Calculated properties

According to r²SCAN+rVV10, a 4-layer stack of InSe in AbbA BccB AbbA BaaB stacking (sites lettered from the bottom, anions in capitals) (remark: not checked against measurements) has a layer 1 character of the conduction-band minimum (bottom layer = 1) of 20 %, a layer 2 character of the conduction-band minimum (bottom layer = 1) of 32 %, a layer 3 character of the conduction-band minimum (bottom layer = 1) of 30 % and a layer 4 character of the conduction-band minimum (bottom layer = 1) of 19 %.

According to rev-vdW-DF2 with spin-orbit coupling, a 4-layer stack of BN in Ab Bc Cb Ac stacking (sites labeled bottom to top, uppercase for anions and lowercase for cations) (remark: not checked against measurements) has a layer 1 character of the conduction-band minimum (bottom layer = 1) of 9 %, a layer 2 character of the conduction-band minimum (bottom layer = 1) of 41 %, a layer 3 character of the conduction-band minimum (bottom layer = 1) of 41 % and a layer 4 character of the conduction-band minimum (bottom layer = 1) of 9 %.

According to HSE06 on r²SCAN+rVV10 geometries, the AbA–BcB–CaC–BcB stacking configuration of 4-layer MoSe2 (sites labeled bottom to top, uppercase for anions and lowercase for cations) (remark: not checked against measurements) has a layer 1 character of the conduction-band minimum (bottom layer = 1) of 24 %, a layer 2 character of the conduction-band minimum (bottom layer = 1) of 39 %, a layer 3 character of the conduction-band minimum (bottom layer = 1) of 26 % and a layer 4 character of the conduction-band minimum (bottom layer = 1) of 11 %.

According to rev-vdW-DF2 with spin-orbit coupling, a 4-layer stack of H-MoTe2 in AbA CaC AcA CbC stacking (sites lettered from the bottom, anions in capitals) (remark: not checked against measurements) has a layer 1 character of the conduction-band minimum (bottom layer = 1) of 10 %, a layer 2 character of the conduction-band minimum (bottom layer = 1) of 40 %, a layer 3 character of the conduction-band minimum (bottom layer = 1) of 40 % and a layer 4 character of the conduction-band minimum (bottom layer = 1) of 10 %.